DFT results

the aqueous cleavage of the Si-Sn bond of SiF3-SnH3 (a cluster model of SiGeSn) by OH⁻ (3 further explicit waters, etchant at 1 mol/L, associative path) was studied in DLPNO-CCSD(T)/CBS//B3LYP-D4 plus ωB97M-V/SMD solvation (remark: this method missed its lab check; no saddle was found, so a constrained structure stands in for it; in ωB97M-V/SMD it lies below a neighboring minimum, so is no barrier from that side), where its ΔG$_{TS1}$ referenced to the separate reactants (Si–O bond making and H transfer, T = 25 °C) equals 35.7 kJ/mol.
Within ωB97M-V/C-PCM//B3LYP-D4, the oxidation of the Si–Ge linkage in the SiGe model compound SiH(GeH$_{3}$)(OH)–GeH$_{3}$ with AcOOH in H2O (explicit solvation by 3 extra waters, 1 molar etchant, oxidation in more than one elementary step) (remark: this method missed its lab check; in ωB97M-V/SMD it lies below a neighboring minimum, so is no barrier from that side) is found to have a ΔG$_{TS1}$ vs. isolated reactants (Si–O bond making plus 2 H transfers, T = 25 °C) of 80.7 kJ/mol and a Gibbs energy ΔG at 25 °C of transition state 2 (2 hydrogen transfers) referenced to infinitely separated reactants of 73.3 kJ/mol.
the aqueous cleavage of the As-O bond of As(OH)2-OAs(OH)2 (a cluster model of the native oxide of a III-V compound of As) by acid hydrolysis with H3O⁺ (plus 3 explicit H2O, etchant conc. 1 M, proceeding associatively) was studied in ωB97M-V/C-PCM//B3LYP-D4 (remark: this method missed its lab check; in ωB97M-V/SMD it lies below a neighboring minimum, so is no barrier from that side; probably too high, as the hydronium must stay beside the bond), where its ΔG$_{TS1}$ relative to the sum of the isolated reactants (As–O bond making, T = 25 °C) equals 82.7 kJ/mol and its Gibbs energy of the As–O cleavage/H-transfer transition state TS2 at 25 °C relative to the reactants at infinite separation equals 65.6 kJ/mol.
the wet-etch reaction in which aqueous HF$_{2}$⁻ breaks the Ge-Ge bond of germanium modeled as a Ge(GeH$_{3}$)$_{3}$-GeH$_{3}$ cluster (with 3 extra water molecules treated explicitly, 1 mol L⁻¹ etchant, direct pathway involving no adduct) was studied in ωB97M-V/C-PCM//B3LYP-D4 (remark: this method missed its lab check; no saddle was found, so a constrained structure stands in for it), where its G$_{rel}$ of the first TS (Ge-F forming, Ge-Ge breaking) at 25 °C, referenced to the free reactants equals 182.8 kJ/mol.